r²SCAN run on baddeleyite-type HfO₂, Si_Hf-W_Hf pair, overall spin moment 1 μB when the defect charge is +1, 2 μB when it is 0, metastable arrangement when it is +1 (remark: the carrier changes its orbital on the way; such barriers missed their lab check, and real ones can be far lower) finished: classical thermal barrier for electron capture from the 1D configuration-coordinate model, starting charge state +1 = 0.36 eV, nonradiative electron capture barrier in the Marcus approximation, charge state +1 before capture = 0.34 eV
HSE run on anatase (TiO₂), point defect N_O, overall spin moment 2 μB when the defect charge is +3, 1 μB when it is +2, metastable arrangement when it is +3 (remark: one charge is never the lowest (negative U); one vibration describes it poorly; such barriers missed their lab check, and real ones can be far lower) finished: classical thermal barrier for electron capture from the 1D configuration-coordinate model, starting charge state +3 = 0.20 eV, nonradiative electron capture barrier in the Marcus approximation, charge state +3 before capture = 0.10 eV
HISS run on diamond cubic Si, Ge_Si-Zn_Si pair, overall spin moment 1 μB when the defect charge is -1, 0 μB when it is -2 (remark: such barriers missed their lab check, and real ones can be far lower) finished: classical thermal barrier for electron capture from the 1D configuration-coordinate model, starting charge state -1 = 0.10 eV, nonradiative electron capture barrier in the Marcus approximation, charge state -1 before capture = 0.15 eV, Marcus barrier for hole capture in charge state -2 = 0.50 eV
r²SCAN run on hafnon (HfSiO₄), point defect Sc_Hf, overall spin moment 1 μB when the defect charge is 0, 0 μB when it is -1 (remark: the same atoms are lower as another defect; depends on the cell's size; from an extrapolated curve; such barriers missed their lab check, and real ones can be far lower) finished: ΔE_b for hole capture, q = -1 (classical, from potential energy curves along the configuration coordinate) = 0.05 eV, Marcus barrier for hole capture in charge state -1 = 0.05 eV
HSE run on wurtzite ZnO [P63mc], Si on Zn's site next to interstitial H, net spin 1 μB at charge +2 and 0 μB at charge +1 (remark: one charge is never the lowest (negative U); the pair isn't bound at some charges; such barriers missed their lab check, and real ones can be far lower) finished: classical thermal barrier for electron capture from the 1D configuration-coordinate model, starting charge state +2 = 0.02 eV, nonradiative electron capture barrier in the Marcus approximation, charge state +2 before capture = 0.00 eV, ΔE_b for hole capture, q = +1 (classical, from potential energy curves along the configuration coordinate) = 0.02 eV, Marcus barrier for hole capture in charge state +1 = 0.01 eV
r²SCAN run on α-Al2O3 [R-3c], interstitial Ta, net spin 2 μB at charge -1 and 1 μB at charge -2, in a metastable form at charge -2 (remark: one charge is never the lowest (negative U); the spin is unsure; such barriers missed their lab check, and real ones can be far lower) finished: classical thermal barrier for electron capture from the 1D configuration-coordinate model, starting charge state -1 = 0.02 eV, nonradiative electron capture barrier in the Marcus approximation, charge state -1 before capture = 0.02 eV
DD-r2SCAN run on ordered Hf₀.₅Zr₀.₅O₂ [Pc, No. 7], point defect C_O, before capture: O site, 2 Hf + 2 Zr at d̄ = 2.19 Å, after capturing an electron: O site, 2 Hf + 2 Zr at d̄ = 2.19 Å, M = 0 μB (q = +4), 1 μB (q = +3), metastable at q = +3 (remark: it has rearranged away from the named sites; from an extrapolated curve; such barriers missed their lab check, and real ones can be far lower) finished: classical thermal barrier for electron capture from the 1D configuration-coordinate model, starting charge state +4 = 0.06 eV, nonradiative electron capture barrier in the Marcus approximation, charge state +4 before capture = 0.03 eV
HSE run on cassiterite (SnO₂), point defect In_Sn, overall spin moment 2 μB when the defect charge is +1, 1 μB when it is 0 (remark: from an extrapolated curve; such barriers missed their lab check, and real ones can be far lower) finished: classical thermal barrier for electron capture from the 1D configuration-coordinate model, starting charge state +1 = 0.32 eV, nonradiative electron capture barrier in the Marcus approximation, charge state +1 before capture = 0.40 eV, ΔE_b for hole capture, q = 0 (classical, from potential energy curves along the configuration coordinate) = 0.17 eV, Marcus barrier for hole capture in charge state 0 = 0.18 eV
DD-r2SCAN run on 4H-SiC, B_C-Mg_Si pair, C k site and Si k site, total magnetization 2 μB at defect charge +1 and 1 μB at 0, relaxed to a metastable local minimum at charge 0 (remark: one charge is never the lowest (negative U); from an extrapolated curve; such barriers missed their lab check, and real ones can be far lower) finished: classical thermal barrier for electron capture from the 1D configuration-coordinate model, starting charge state +1 = 0.26 eV
HISS run on β-Si₃N₄, C_Si-Hf_Si pair, overall spin moment 1 μB when the defect charge is +1, 0 μB when it is 0, metastable arrangement when it is +1 (remark: such barriers missed their lab check, and real ones can be far lower) finished: ΔE_b for hole capture, q = 0 (classical, from potential energy curves along the configuration coordinate) = 0.03 eV, Marcus barrier for hole capture in charge state 0 = 0.03 eV
DD-r2SCAN run on 2H-AlN, point defect Na_Al, overall spin moment 2 μB when the defect charge is +2, 3 μB when it is +1 (remark: the spin is unsure; may be a broken-symmetry spin state; the carrier changes its orbital on the way; such barriers missed their lab check, and real ones can be far lower) finished: ΔE_b for hole capture, q = +1 (classical, from potential energy curves along the configuration coordinate) = 0.00 eV, Marcus barrier for hole capture in charge state +1 = 0.00 eV
DD-r2SCAN run on alpha-GaN, Fe_Ga-V_Ga pair, overall spin moment 3 μB when the defect charge is +1, 2 μB when it is 0 (remark: the spin is unsure; may be a broken-symmetry spin state; the carrier changes its orbital on the way; such barriers missed their lab check, and real ones can be far lower) finished: ΔE_b for hole capture, q = 0 (classical, from potential energy curves along the configuration coordinate) = 0.09 eV, Marcus barrier for hole capture in charge state 0 = 0.15 eV
HSE run on beta-Ga₂O₃, point defect Pb_Ga, Ga sublattice position coordinated by 6 O atoms, mean separation 2.00 Å, total spin magnetization 0 μB (charge state +1), 1 μB (charge state 0) (remark: one charge is never the lowest (negative U); from an extrapolated curve; such barriers missed their lab check, and real ones can be far lower) finished: classical thermal barrier for electron capture from the 1D configuration-coordinate model, starting charge state +1 = 0.02 eV, nonradiative electron capture barrier in the Marcus approximation, charge state +1 before capture = 0.03 eV
r²SCAN run on bixbyite In2O3 [Ia-3], Ag on In's site, on the In site with 6 O neighbours at a mean 2.18 Å, net spin 0 μB at charge +2 and 1 μB at charge +1 (remark: the carrier changes its orbital on the way; the host also self-traps holes; such barriers missed their lab check, and real ones can be far lower) finished: ΔE_b for hole capture, q = +1 (classical, from potential energy curves along the configuration coordinate) = 0.14 eV, Marcus barrier for hole capture in charge state +1 = 0.14 eV
HISS run on rock salt MgO, point defect Ag_Mg, overall spin moment 1 μB when the defect charge is 0, 0 μB when it is -1 (remark: from an extrapolated curve; such barriers missed their lab check, and real ones can be far lower) finished: ΔE_b for hole capture, q = -1 (classical, from potential energy curves along the configuration coordinate) = 0.68 eV
r²SCAN run on zinc blende GaAs [F4̄3m, No. 216], point defect Ir_Ga, overall spin moment 0 μB when the defect charge is +2, 1 μB when it is +1 (remark: from an extrapolated curve; such barriers missed their lab check, and real ones can be far lower) finished: classical thermal barrier for electron capture from the 1D configuration-coordinate model, starting charge state +2 = 1.21 eV
HSE run on zinc blende GaSb [F4̄3m, No. 216], point defect Sb_Ga, overall spin moment 1 μB when the defect charge is +1, 0 μB when it is 0 (remark: such barriers missed their lab check, and real ones can be far lower) finished: classical thermal barrier for electron capture from the 1D configuration-coordinate model, starting charge state +1 = 0.01 eV, nonradiative electron capture barrier in the Marcus approximation, charge state +1 before capture = 0.01 eV, ΔE_b for hole capture, q = 0 (classical, from potential energy curves along the configuration coordinate) = 1.26 eV, Marcus barrier for hole capture in charge state 0 = 1.50 eV
r²SCAN run on Ge-I, In_Ge-In_Ge pair, overall spin moment 0 μB when the defect charge is 0, 1 μB when it is -1 (remark: the pair isn't bound at some charges; from an extrapolated curve; such barriers missed their lab check, and real ones can be far lower) finished: ΔE_b for hole capture, q = -1 (classical, from potential energy curves along the configuration coordinate) = 0.34 eV
r²SCAN run on CuAu-I ordered In₀.₅Ga₀.₅As, point defect Pd_Ga, overall spin moment 0 μB when the defect charge is +1, 1 μB when it is 0 (remark: from an extrapolated curve; such barriers missed their lab check, and real ones can be far lower) finished: classical thermal barrier for electron capture from the 1D configuration-coordinate model, starting charge state +1 = 0.22 eV
r²SCAN run on antiferrodistortive TiSrO₃, point defect Mn_Ti, overall spin moment 3 μB when the defect charge is 0, 4 μB when it is -1 (remark: depends on the cell's size; may include a distortion of the host itself; such barriers missed their lab check, and real ones can be far lower) finished: ΔE_b for hole capture, q = -1 (classical, from potential energy curves along the configuration coordinate) = 0.24 eV
r²SCAN run on zinc blende InP, point defect In_P, overall spin moment 1 μB when the defect charge is -1, 0 μB when it is -2 (remark: one charge would lose its carrier to a band; from an extrapolated curve; such barriers missed their lab check, and real ones can be far lower) finished: ΔE_b for hole capture, q = -2 (classical, from potential energy curves along the configuration coordinate) = 1.07 eV
HISS run on cubic Y₂O₃, point defect N_O, overall spin moment 2 μB when the defect charge is +3, 1 μB when it is +2 (remark: it has rearranged away from the named sites; one charge is never the lowest (negative U); such barriers missed their lab check, and real ones can be far lower) finished: classical thermal barrier for electron capture from the 1D configuration-coordinate model, starting charge state +3 = 2.41 eV, nonradiative electron capture barrier in the Marcus approximation, charge state +3 before capture = 1.89 eV
HISS run on alpha-quartz SiO₂ [P3₂21, No. 154], B_Si-Ge_Si pair, overall spin moment 2 μB when the defect charge is +1, 1 μB when it is 0, metastable arrangement when it is 0 (remark: one vibration describes it poorly; from an extrapolated curve; such barriers missed their lab check, and real ones can be far lower) finished: ΔE_b for hole capture, q = 0 (classical, from potential energy curves along the configuration coordinate) = 0.31 eV, Marcus barrier for hole capture in charge state 0 = 0.23 eV
r²SCAN run on ZnGaInO₄ [P2/m, No. 10], N_O-V_Zn pair, cation-ordered cell, site O (3 In + 1 Zn, mean distance 2.12 Å), after capturing an electron site O (2 Ga + 2 Zn, mean distance 1.99 Å), total moment 0 μB for q = +3 and 1 μB for q = +2 (remark: it has rearranged away from the named sites; the same atoms are lower as another defect; such barriers missed their lab check, and real ones can be far lower) finished: ΔE_b for hole capture, q = +2 (classical, from potential energy curves along the configuration coordinate) = 0.07 eV
HISS run on BN [F-43m], interstitial H, net spin 1 μB at charge 0 and 0 μB at charge -1, in a metastable form at charge 0 (remark: from an extrapolated curve; such barriers missed their lab check, and real ones can be far lower) finished: ΔE_b for hole capture, q = -1 (classical, from potential energy curves along the configuration coordinate) = 1.40 eV
r²SCAN run on zinc blende Si₀.₅Ge₀.₅, Hᵢ-Oᵢ pair, chemically ordered alloy, total spin moment of 1 μ_B in the 0 charge state and 0 μ_B in the -1 charge state (remark: one charge is never the lowest (negative U); from an extrapolated curve; such barriers missed their lab check, and real ones can be far lower) finished: classical thermal barrier for electron capture from the 1D configuration-coordinate model, starting charge state 0 = 0.01 eV, nonradiative electron capture barrier in the Marcus approximation, charge state 0 before capture = 0.03 eV, ΔE_b for hole capture, q = -1 (classical, from potential energy curves along the configuration coordinate) = 0.00 eV, Marcus barrier for hole capture in charge state -1 = 0.01 eV
r²SCAN run on baddeleyite (ZrO₂), point defect N_O, O sublattice position coordinated by 3 Zr atoms, mean separation 2.09 Å, total spin magnetization 0 μB (charge state +1), 1 μB (charge state 0) (remark: one charge is never the lowest (negative U); a lower electronic state was found; one vibration describes it poorly; the host also self-traps holes; such barriers missed their lab check, and real ones can be far lower) finished: ΔE_b for hole capture, q = 0 (classical, from potential energy curves along the configuration coordinate) = 0.38 eV
r²SCAN run on A-type La₂O₃, point defect Sb_La, overall spin moment 1 μB when the defect charge is -1, 0 μB when it is -2, metastable arrangement when it is -1 (remark: one charge is never the lowest (negative U); one vibration describes it poorly; the host also self-traps holes; such barriers missed their lab check, and real ones can be far lower) finished: ΔE_b for hole capture, q = -2 (classical, from potential energy curves along the configuration coordinate) = 1.54 eV, Marcus barrier for hole capture in charge state -2 = 0.49 eV